Computed values

At the r2SCAN level, a (30-1)-oriented surface of ordered ZnSiSb0.5As1.5 in C2 shows a surface energy of 0.73 J/m2.

According to r2SCAN, Ag2CdSnS4 in I-42m has a calculated least direct gap of 0.64 eV.

According to HSE06, CuC2N3H2 in P-1 has a calculated band gap of 3.62 eV.

According to r²SCAN+rVV10, the (001) surface of CuTe2I in P21/c has a surface energy of 0.17 J/m2.

According to r²SCAN+rVV10, Mg2ZnSe2S in Cc has a share of the equilibrium shape on its main form of face of 33 % and a sphericity of the equilibrium shape of 0.905.

According to rev-vdW-DF2, half-Heusler lanthanum platinum bismuthide has a volume of 27.7 Å³/atom.

At the r²SCAN+rVV10 level, Na3AuSe2 in R-3c shows a formation energy of -1.00 eV/atom.

At the r2SCAN level, SrHg2Cd9 in I41/amd shows a net magnetic moment of 0.00 μB/atom.

At the r2SCAN level, La2AuZn3 in Fmmm shows a density of 8.07 g/cm³, an energy above competing phases of 15 meV/atom, a cohesive energy of 3.16 eV/atom and a states at Fermi level of 0.77 per eV per atom.

According to r2SCAN, Er2AgAl3 in R-3m has a density of 7.35 g/cm³, an energy above competing phases of 10 meV/atom and a states at Fermi level of 0.54 per eV per atom.

At the r2SCAN level, ScZr2NbC4 in Cmmm shows a density of 6.14 g/cm³, an energy above competing phases of 15 meV/atom, a cohesive energy of 7.40 eV/atom and a states at Fermi level of 0.13 per eV per atom.

According to PBEsol, a neutral In monovacancy in V2InN in P63/mmc has a change of the net moment by a vacancy of 0.00 μB.

According to r²SCAN+rVV10, ZnAl2GeN4 in Pmn21 has a bulk modulus of 202 GPa.

At the r2SCAN level, a (201)-oriented surface of Ca3MgO4 in Cmmm shows an ionization energy of 4.31 eV.

According to r2SCAN, GeVTe6 in C2/m has a volume of 31.1 Å³/atom.

According to r2SCAN, Ni7Rh3 in C2/m has an elongation of the equilibrium shape of 1.008, a flatness of the equilibrium shape of 1, a mean surface energy of the equilibrium shape of 2.11 J/m², a formation energy of a 5 nm particle of 0.216 eV per atom and a sphericity of the equilibrium shape of 0.92.

At the r2SCAN level, a (21-31)-oriented surface of AcIr3Ga2 in P6/mmm shows a work function of 3.99 eV.

According to r2SCAN, a neutral Pd monovacancy in LaPd in Cmcm (Pd-rich) has a formation energy of 1.96 eV.

At the r2SCAN level, Ti2Co5GaB2 in P4/mbm shows a calculated band gap of 0.00 eV.

At the r²SCAN+rVV10 level, the (31-2) surface of Y2IrGa3 in Cm shows a surface energy of 1.46 J/m2.

According to r²SCANh, Li15TlTa16O48 in P-1 has a calculated band gap with spin-orbit coupling of 2.97 eV, a density of 7.19 g/cm³ and an energy above competing phases of 134 meV/atom.

At the r2SCAN level, Ca2AlO3I in P4/nmm shows a volume of 16.2 Å³/atom.

According to r2SCAN, Ni3Cu in Pm-3m has a formation energy of 0.05 eV/atom.

At the r²SCAN+rVV10 level, TiMo3As4 in Pm shows a volume of 16.3 Å³/atom.